Computed values

r2SCAN on HSE06 geometries predicts that V_Zn in zincite (zinc oxide) (charge -1, spin 1/2, about Cs symmetry, nucleus: Zn with 4 O at 1.96 to 1.98 Å, 3.56 Å from the atom with the most spin) has a quadrupole coupling constant of ⁶⁷Zn of -1.44 MHz and a net spin within the atom's Voronoi cell of 0.001 electrons.
PBEsol on HSE06 geometries gives the Mg_Zn–Zn_Ga complex in monoclinic IGZO (InGaZnO4) [No. 10] (Ga and Zn ordered in rows, charge 0, spin 1/2, about C1 symmetry, nucleus: Zn with 4 O at 1.94 to 1.99 Å, part of the defect, 2.54 Å from the atom with the most spin) a quadrupole coupling constant of ⁶⁷Zn of 6.89 MHz and a net spin within the atom's Voronoi cell of 0.029 electrons.
PBEsol on HSE06 geometries predicts that the Zn_Si–C_i complex in silicon-I (charge -1, spin 1/2, about C2v symmetry, nucleus: Zn with 1 C at 1.94 Å and 2 Si at 2.29 Å, part of the defect, 1.94 Å from the atom with the most spin) (remark: a lower, rearranged state exists) has a quadrupole coupling constant of ⁶⁷Zn of 66.7 MHz and a net spin within the atom's Voronoi cell of 0.019 electrons.